CdCN2 in R-3m, Be substituting for Cd, 1 in 13
functional: PET-OMAD-S (machine-learned potential)
ΔE_sub: -1.21 eV

barium palladium silver antimonide (Ba₂PdAg₃Sb₄) in No. 115, Pb-for-Ag substitution (4-fold site), 1 of 12 replaced
functional: N12
remark: doubtful: it includes the strain energy of another functional's geometry
ΔE_sub: 0.88 eV

barium strontium scandium oxide (BaSr₂Sc₂O₆) in No. 139, Ca-for-Sr substitution, 1 of 6 replaced
functional: PET-OMat-S+D3(BJ) (machine-learned potential)
ΔE_sub: 0.22 eV

V2S3 in P-1, Cl substituting for S (site 2 of 3), 1 in 18
functional: PBEsol
ΔE_sub: -0.02 eV

C40 CrSi₂, vanadium-for-Si substitution, 1 of 18 replaced
functional: HSE06
remark: doubtful: it includes the strain energy of another functional's geometry
ΔE_sub: 0.96 eV

Na₄Ag₂PSb in No. 38, Si-for-Sb substitution, 1 of 4 replaced
functional: HSE06
remark: doubtful: it includes the strain energy of another functional's geometry
ΔE_sub: 2.28 eV

NbVSb4 in Cm, W substituting for Nb, 1 in 6
functional: r2SCAN
ΔE_sub: 1.61 eV

magnesium phosphide (MgP₂) in No. 64, Pb-for-P substitution (3-fold site), 1 of 48 replaced
functional: PBEsol
ΔE_sub: 2.10 eV